With PBEsol ΔSCF on r2SCAN+rVV10 geometries, we obtain for an O atom (in MoO2; bonded to Mo) of the adsorbed product of the step MoO2Cl* → MoO2* + Cl* (earlier: MoO2Cl2 dissociates at its bond to Cl) on bare Cu(111) slab (surface coverage 1.14 nm⁻²) (remark: not checked against measurements; the product may have lower forms) an O 1s binding energy shift relative to O bonded to Mo in gas-phase MoO2Cl2 (work function of the adsorbate-free surface added) of -4.16 eV.